First-principles data

Formula & Space group & Case & Theory & Result \\
\hline
In2Al2P3As & P-4m2 & on the lattice of In2Ga2P3As & HSE12s & softest optical mode frequency at q = 0 (negative if unstable) 57.34 cm-1 \\
MnVTa & Imma, orthorhombic & - & DFT-PBEsol & K$_0$ 247 GPa \\